BaTa₂F₆ (P-31m) / HSE06 / calculated energy band gap 0.47 eV
BaZn₂GeGa (I4mm) / GGA-PBEsol / VRH Poisson's ratio 0.227 / longitudinal sound velocity v_l (polycrystalline) 4.139 km s⁻¹ / polycrystalline shear wave velocity 2.460 km s⁻¹ / Θ_D (elastic) 294.2 K
ordered AlP₀.₂As₀.₈ (R3m) / HISS / calculated smallest direct gap 3.317 eV
Ga₅AlN₆ (P31m) / HSEsol / calculated energy band gap 3.56 eV